Computed values

r²SCAN+rVV10 gives tetragonal CdSiAs₂(110) on rhombohedral NaInSe₂(10-14) a work of separation of 0.466 J/m², a shortest distance across of 2.38 Å and an interface dipole of 1.08 eV. HSE06 with r²SCAN's spin-orbit shift predicts that WS2 on SnS2 has a calculated lower sheet's gap of 2.46 eV and a calculated upper sheet's gap of 2.04 eV.